Computed values

the bands' velocities (r2SCAN, with PBEsol's spin-orbit correction) gives RuSn₂ (space group I4/mcm, tetragonal) a plasma energy ħω_p (r2SCAN) of 5.37 eV.

DFT-r2SCAN gives Hf4BN2 (space group Cmcm) a plasma energy ħω_p (r2SCAN) of 3.18 eV, an electrical resistivity of a square nanowire 8 nm wide at 300 K (r2SCAN) of 58.7 uOhm cm, a ρph(77 K) from Ziman's formula with r2SCAN of 6.30 uOhm cm, a r2SCAN Drude scattering time τ at 300 K of 10.2 fs, a phonon-limited temperature coefficient of resistivity α (300 K) of 0.409 % per K and a resistivity anisotropy ρ_max/ρ_min (r2SCAN) of 1.67.

the bands' velocities (r2SCAN, with PBEsol's spin-orbit correction) predicts that IrAuIn₄ (space group P4/mmm, tetragonal) has a plasma energy ħω_p (r2SCAN) of 6.23 eV.

DFT-r2SCAN gives Ba₃Pt₇B₂ (space group R3̄m, rhombohedral) a plasma energy ħω_p (r2SCAN) of 2.99 eV, an electrical resistivity of a square nanowire 8 nm wide at 300 K (r2SCAN) of 30.5 uOhm cm, a ρph(77 K) from Ziman's formula with r2SCAN of 5.09 uOhm cm, a τ_Drude(300 K) of 19.8 fs, a phonon-limited (1/ρ)(dρ/dT) at T = 300 K from r2SCAN of 0.373 % per K and a resistivity anisotropy ρ_max/ρ_min (r2SCAN) of 2.70.